ωB97M-V/SMD//B3LYP-D4 predicts that the aqueous cleavage of the Si-N bond of Si(NH2)2(OH)-NH2 (a cluster model of silicon nitride) by acid hydrolysis with H3O⁺ (3 further explicit waters, etchant at 1 mol/L, associative path) (remark: this method missed its lab check; a structure keeps a stray imaginary mode) has an Eel(INT1, adduct) − Eel(separated reactants) of -101.0 kJ/mol.